{"formula": "tetragonal Sc2SnS4", "sg": "No. 123", "xc": "r²SCAN+rVV10", "D(E) averaged from about 0.4 eV below to about 0.4 eV above E_F [states/eV per atom]": 0.285}